Computed values

PET-MAD-S 1.6 (machine-learned potential) predicts that Bi2Cs3K2Rb [P3m1, trigonal] has a volume of 52.8 Å³/atom.
HSE06+D3 predicts that C3I3As3 [R-3c] (at 3 GPa) has a volume of 25.6 Å³/atom.